Formula	Space group	Method	Result
ZnHfN2	P3m1	HSE06	theoretical band gap 3.02 eV
LaTiBN	P4/nmm, #129	optPBE-vdW	volume 15.4 Å³ per atom